{"formula": "amorphous Ga-Zn oxide (Ga:Zn = 1:1)", "case": "hydroxyl's O at interstitial H (charge +1)", "xc": "r2SCAN ΔSCF", "remark": "a learned potential made the glass; without the cell's charged background, about 0.2 eV higher per unit of positive charge; some sites include a lasting rearrangement of the glass", "core-level O 1s binding-energy shift (relative to its element's mean in the defect-free film, mean over 32 sites) [eV]": 1.47, "core-level O 1s binding-energy shift (relative to its element's mean in the defect-free film, lowest of 32 sites) [eV]": 0.77, "core-level O 1s binding-energy shift (relative to its element's mean in the defect-free film, highest of 32 sites) [eV]": 2.20, "core-level O 1s binding-energy shift (relative to its element's mean in the defect-free film, mean over the 6 sites where it's bonded to 2 Ga) [eV]": 1.72, "core-level O 1s binding-energy shift (relative to its element's mean in the defect-free film, mean over the 12 sites where it's bonded to 1 Ga and 1 Zn) [eV]": 1.40, "core-level O 1s binding-energy shift (relative to its element's mean in the defect-free film, mean over the 9 sites where it's bonded to 1 Ga and 2 Zn) [eV]": 1.31}
{"formula": "amorphous In2O3", "case": "In atom (bonded to 5 O at 2.07 to 2.20 Å), defect-free, quenched sample 7", "xc": "LAK on r2SCAN geometries", "remark": "such values missed their lab check, which had only other elements; a learned potential made the glass", "quadrupole coupling C_Q of ¹¹⁵In [MHz]": 77}
{"formula": "a single Bi adatom at an A step (with a square microfacet) of Pd(111)", "xc": "GGA-PBEsol", "remark": "the same calculation in r2SCAN+rVV10 missed its lab check on barriers", "hopping barrier on the upper terrace [eV]": 0.096, "hopping barrier along the step's foot [eV]": 0.417, "barrier for descending the step by a hop, from its upper edge [eV]": 0.793, "Ehrlich-Schwoebel barrier by a hop (descent saddle less terrace saddle) [eV]": 0.807, "barrier for descending the step by exchange, from its upper edge [eV]": 0.299, "Ehrlich-Schwoebel barrier by exchange (descent saddle less terrace saddle) [eV]": 0.312}
{"formula": "polar o-Hf₀.₅Zr₀.₅O₂ co-doped on the cation sublattice with Mg (6.25%) and W (6.25%)", "case": "zero external stress, one special quasi-random Hf₁₄Zr₁₄Mg₂W₂O₆₄ cell, domain-wall-free switching with interchange of the spacer and polar layers", "xc": "r2SCAN+rVV10", "remark": "another path to the same state is lower", "volume per cation site (at the transition state) [Å³]": 35.20, "theoretical band gap (at the transition state) [eV]": 3.27}
{"formula": "interstitial oxygen near the interface between amorphous HfO₂ and the underlying amorphous InGa₃Zn₂O₈", "case": "depth 3.4 Å in amorphous HfO₂ measured from interface 2, bonds to 2 Hf and 1 O in the +2 charge state and to 3 Hf in the -2 state, Fermi energy at the VBM of a-InGa₃Zn₂O₈, referenced to molecular O₂", "xc": "HSE", "remark": "one site in one model; includes a wider rearrangement of the stack; not converged with the cell's size; not checked against measurements", "formation energy (charge +1) [eV]": -0.48}
{"formula": "am-HfO₂ with a surface OH concentration of 6.7 per nm²", "case": "surface O atom (bonded to 3 Hf, and to Ti of the adsorbate; 2.7 Å below the adsorbate-free surface's top heavy atom) beside intact adsorbed Ti(OMe)4, areal coverage of 0.84 per square nanometer", "xc": "r2SCAN+rVV10", "remark": "one small patch, and a learned potential made the glass; a bond of the surface opens", "shortest bond length O-Hf [Å]": 2.13, "longest bond length O-Hf [Å]": 2.16, "bond length O-Ti (to the adsorbate) [Å]": 2.04}
{"formula": "HfB2", "sg": "P6/mmm", "case": "Mn migration by the vacancy mechanism, on Hf's site, paired with a vacancy of Hf, rich limits set by the pure elements or spontaneous vacancies, ignoring other compounds", "xc": "RPBE on r2SCAN geometries", "remark": "the same calculation in r2SCAN missed its lab check; may not be converged with the cell's size; diffusion in real samples may be far faster", "activation energy of diffusion with equilibrium vacancies (Hf-rich) [eV]": 9.49, "activation energy of diffusion with equilibrium vacancies (B-rich) [eV]": 6.55}
{"formula": "Cu-for-Ta substitution in amorphous Ta₅₀N₃₂O₁₈", "case": "arithmetic mean over sites", "xc": "r²SCAN", "remark": "not checked against measurements; a learned potential made the glass; only 2 sites gave a value; sites were chosen for an easy hop of the host's atom", "binding energy to a neighbouring Ta vacancy (positive if they attract) [eV]": -0.06}
{"formula": "elementary step Mo(NH₃)(PF₃)₃* → Mo(NH₃)(PF₃)₂* + PF₃* on the Mo/N termination of β-Mo₂N(001)", "xc": "r2SCAN+rVV10//rev-vdW-DF2", "remark": "this method puts whole depositions too far uphill", "reaction energy (each species adsorbed separately) [eV]": -0.44}
{"formula": "conversion of adsorbed NiCl₂ and adsorbed boron into adsorbed NiCl and adsorbed BCl on Ni(111)", "xc": "harmonic transition-state theory on optB88-vdW//rev-vdW-DF2", "remark": "the same calculation in rev-vdW-DF2 missed its lab check on barriers; the saddle is only one stage's, and another may be higher; a lower path, on which other bonds change too, may exist; DFT didn't follow the whole path", "log10 of the forward rate constant in s⁻¹ (200 °C, per site at unit coverages)": 7.4, "log10 of the forward rate constant in s⁻¹ (300 °C, per site at unit coverages)": 8.3, "log10 of the forward rate constant in s⁻¹ (400 °C, per site at unit coverages)": 8.9, "log10 of the backward rate constant in s⁻¹ (300 °C, per site at unit coverages)": 4.6}
{"formula": "otherwise H-covered Si(110)", "case": "band of the Si-H stretch of SiH bonded to three Si (the higher in wavenumber of 2 such; 3 modes per cell) at the reacting site after the step GaCl3(g) → GaCl2* + Cl* (at two bonded surface atoms (bare Si and bare Si)), 1.3 nm² cell", "xc": "GGA-PBEsol", "remark": "not checked against measurements; the product may have lower forms; rough, from few k-points", "infrared intensity (per cell, summed over both in-plane directions) [km/mol]": 110}
{"formula": "bare tetragonal SrTiO3(001), TiO2-ended", "case": "ordered monolayer of the carboxylic acid C13H26O2 (R-COOH → RCOO* + H*, R = dodecyl, H* on a surface anion), 3.3 molecules per nm², 1 per cell", "xc": "rev-vdW-DF2", "number of gauche bonds in the tails [per cell]": 0, "mean number of bonds to the surface [per molecule]": 2, "mean bond length from the molecule's O to the surface's Ti [Å]": 2.05}
{"formula": "lone C atom on free-standing graphene with a 90°-rotated C-C bond (Stone-Wales defect)", "xc": "HSE06-D3(BJ) on r2SCAN+rVV10 geometries", "remark": "barely checked against measurements", "binding energy (at its deepest site, against the free atom, positive if bound) [eV]": 6.45}
{"formula": "first reaction intermediate formed when H₃PO₄ breaks the Ta-O bond of TaO(OH)₂-OTaO(OH)₂ (a model cluster for Ta₂O₅) in water", "case": "1 further explicit water, etchant at 1 mol/L, a path on which the metal first binds the new group; at this point: with the bond whole and a new group other than water on the metal", "xc": "ωB97M-V/SMD//B3LYP-D4", "Ta-O Wiberg bond order (bond to the leaving group)": 0.70, "intrinsic atomic orbital charge on the central Ta [e]": 2.00, "intrinsic atomic orbital charge on the leaving O [e]": -0.82}
{"formula": "Re (rhenium)", "sg": "P6₃/mmc, #194", "case": "sheared along [1-100] on (0001), cell otherwise free to relax", "xc": "RPBE", "remark": "in r2SCAN the structure is unstable, or nearly so, even before it's strained", "true shear stress (at 1.4% shear strain) [GPa]": 2.20, "true shear stress (at 3.5% shear strain) [GPa]": 5.44, "true shear stress (at 5.2% shear strain) [GPa]": 7.92, "true shear stress (at 6.1% shear strain) [GPa]": 8.82, "true shear stress (at 7% shear strain) [GPa]": 9.44, "true shear stress (at 8.3% shear strain) [GPa]": 10.1}
{"formula": "dissociation of adsorbed MoCl₄ into adsorbed MoCl₃ and Cl on O-precovered Mo(321) (10.8 O atoms per nm²)", "case": "surface cell area 1.11 nm²", "xc": "r2SCAN+rVV10//rev-vdW-DF2", "remark": "the same calculation in rev-vdW-DF2 missed its lab check on clean surfaces' barriers; the layer rearranges into a higher form than its reference, and a lower one may exist; it may split as it lands", "activation barrier from the adsorbed reactant [eV]": 0.42}
{"formula": "reaction Rh(MeCp)(chd)* → Rh(cyclo[C(CH2)CHCHCHCH])(chd)* + H* on Rh(211) precovered with 7.9 O per nm²", "case": "1.78 nm² cell, chd: 1,3-cyclohexadiene", "xc": "rev-vdW-DF2", "remark": "this method missed its lab check on clean surfaces' barriers; the layer rearranges into a higher form than its reference, and a lower one may exist", "energy of the transition state relative to the gas-phase reactant [eV]": -0.65}
{"formula": "Si-O bond cleavage in the borosilicate glass cluster model Si(OH)₃-OB(OH)₂ by two HF molecules in aqueous solution", "case": "with 3 extra waters treated explicitly, 1 mol L⁻¹ preassembled etchant, via an associative path other than the lowest path identified", "xc": "PBE0-D3(BJ)/SMD//B3LYP-D4", "remark": "this method missed its lab check", "Gibbs energy barrier at 25 °C (largest rise from the reactants or any minimum reached first) [kJ/mol]": 61.5}
{"formula": "Mn at the coincidence interface of Mo(110) with Ti(0001)", "case": "one solute atom per 1.05 nm², matched at 15:14 surface cells, rotated by 0.4°, Ti strained by 1.4% and -0.6%", "xc": "GGA-PBEsol", "remark": "the same calculation in r2SCAN missed its lab check; an idealized interface, with no sites tried inside the Ti; the partner has distorted", "Rice-Wang change in the work of separation per solute atom (negative if embrittling) (solute on the Ti fracture surface) [eV]": 2.34}
{"formula": "bare θ-TaN(0001), ending in Ta", "case": "C atom (in C4H12NSi; bonded to 3 H and Si) of reacted SiMe2(NMe2)2 (split into C4H12NSi (on Ta) and C2H6N (on Ta)), areal coverage of 1.12 per square nanometer", "xc": "r2SCAN on r2SCAN+rVV10 geometries", "remark": "the surface is metastable, as it has a lower form; other products may be lower", "Bader charge of C (ground state) [e]": -0.65}
{"formula": "amorphous oxide of In and Zn in the atomic ratio 1:2", "case": "O atom (bonded to 2 In and 1 Zn; 2.68 Å from the defect) at interstitial H (charge -1; as a hydroxyl; nearest metals Zn at 2.3 Å, In at 2.4 Å, Zn at 2.5 Å, Zn at 2.6 Å and In at 3.1 Å)", "xc": "r²SCAN", "remark": "not checked against measurements; a learned potential made the glass; it may ionize in a larger cell; metals trap two of the electrons, and in HSE06 such forms are almost never as stable as charge +1; includes a lasting rearrangement of the glass; without the cell's charged background, about 0.2 eV higher per unit of positive charge; with the core hole its sign may differ", "initial-state O 1s binding-energy shift (relative to its element's mean in the defect-free film) [eV]": -0.14, "initial-state O 1s binding-energy shift (relative to the same atom without the defect) [eV]": 0.34}
{"formula": "sublimation 1/2 Ga2(C5H4N)2(Me)4(s) → GaC7H10N(g) (C5H4N has SMILES [c-]1ccccn1)", "case": "C2/c molecular crystal, primitive cell of 4 formula units, disorder represented by an ordered model", "xc": "PBE0-D4//rev-vdW-DF2", "remark": "the same calculation in rev-vdW-DF2 missed its lab check on differences between like compounds", "static sublimation energy (no vibrations) [kJ/mol]": 173.7, "sublimation enthalpy at 298 K [kJ/mol]": 165.5}
{"formula": "amorphous In-Ga-Zn oxide (In:Ga:Zn = 2:1:3)", "case": "O atom (bonded to 1 Ga and 3 Zn at 1.82 to 2.23 Å), defect-free, quenched sample 5", "xc": "LAK on r2SCAN geometries", "remark": "such values missed their lab check; a learned potential made the glass", "quadrupole coupling C_Q of ¹⁷O [MHz]": -2.38}
{"formula": "antipolar orthorhombic (Pbca) Hf₀.₇₅Zr₀.₂₅O₂ doped with 12.5 cat.% Gd, charge-compensated by oxygen vacancies on 3.12% of the O sites", "case": "zero stress, one Hf₂₁Zr₇Gd₄O₆₂ special quasirandom structure (SQS)", "xc": "r²SCAN", "remark": "not checked against measurements; 4f levels left out", "theoretical band gap (counting any defect levels) [eV]": 4.31}